First-principles data

ordered MgSn0.5Si0.5O3 (R3)
functional: RPBE
remark: doubtful
directionally averaged hole effective mass (harmonic mean): 2.148 m_e

Al2InGa3Sb6 (aluminum indium gallium antimonide) (Cm), (010) slab, 19.7 Å film
functional: r²SCAN
electron affinity: 4.03 eV